Simulation summary

Within r²SCAN, with independent particles, rhombohedral Sc3TaRu3 in R3m is found to have a film's extinction coefficient k at 365 nm of 3.43 and a film's refractive index n at 365 nm of 3.12. Within r²SCAN, with independent particles, trigonal Sc3Ru2Au in P-3m1 is found to have a film's extinction coefficient k at 365 nm of 2.68 and a film's refractive index n at 365 nm of 3.25. Within r²SCAN, with independent particles, hexagonal GdZnGa in P6_3/mmc is found to have a film's extinction coefficient k at 365 nm of 2.26 and a film's refractive index n at 365 nm of 2.57. Within r²SCAN, with independent particles, orthorhombic RuIr3O8 in Immm is found to have a film's extinction coefficient k at 365 nm of 1.00 and a film's refractive index n at 365 nm of 2.75. Within r²SCAN, with independent particles, cubic Ga3S4 in Fd-3m is found to have a film's extinction coefficient k at 365 nm of 0.52 and a film's refractive index n at 365 nm of 3.15. monoclinic Cr3Rh7 in C2/m was studied in r²SCAN, with independent particles, where its film's extinction coefficient k at 365 nm equals 4.18 and its film's refractive index n at 365 nm equals 2.33. orthorhombic calcium hafnium oxide was studied in r²SCAN with the gap of HSE06, with independent particles, where its film's extinction coefficient k at 365 nm equals 0.00 and its film's refractive index n at 365 nm equals 2.04. Within r²SCAN, with independent particles, tetragonal Fe7Ni5 in P4/mmm is found to have a film's extinction coefficient k at 365 nm of 3.19 and a film's refractive index n at 365 nm of 2.18.